First-principles data

Task: estimate the DD-PBE0 on HSE06 geometries result for a complex of a substitutional arsenic impurity at the silicon site and an interstitial fluorine atom ($\mathrm{As_{Si}}$–$\mathrm{F_{i}}$) in α-quartz SiO$_{2}$ (charge +1, spin 1/2, about C1 symmetry, nucleus: As with 4 O at 1.68 to 1.69 Å, part of the defect, 2.35 Å from the atom with the most spin).
Answer: ⁷⁵As nuclear quadrupole coupling constant 36.2 MHz and ∫(ρ↑ − ρ↓) dV over the atom's Voronoi cell -0.004 electrons

Q: What does DD-PBE0 on HSE06 geometries give for an arsenic-on-gallium antisite ($\mathrm{As_{Ga}}$) in cubic GaAs (charge +1, spin 1/2, about Td symmetry, nucleus: As with 4 As at 2.53 to 2.54 Å, part of the defect, 2.53 Å from the atom with the most spin)?
A: The ⁷⁵As nuclear quadrupole coupling constant is 0.00 MHz and the ∫(ρ↑ − ρ↓) dV over the atom's Voronoi cell is 0.063 electrons.

Task: estimate the r2SCAN on HSE06 geometries result for a substitutional arsenic impurity at the aluminum site ($\mathrm{As_{Al}}$) in wurtzite AlN (charge +1, spin 1/2, about Cs symmetry, nucleus: As with 4 N at 1.92 to 2.04 Å, part of the defect, 2.04 Å from the atom with the most spin) (remark: this charge is never the stable one; the sign means little, as η is near 1).
Answer: ⁷⁵As nuclear quadrupole coupling constant -12.4 MHz

Task: estimate the DFT-HSE06 result for a substitutional arsenic impurity at the silicon site ($\mathrm{As_{Si}}$) in β-Si$_{3}$N$_{4}$ (charge -2, spin 1/2, about C1 symmetry, nucleus: As with 2 N at 1.88 to 1.91 Å, part of the defect and with the most spin) (remark: this charge is never the stable one; the sign means little, as η is near 1).
Answer: ⁷⁵As nuclear quadrupole coupling constant 176 MHz and EFG asymmetry parameter η 0.96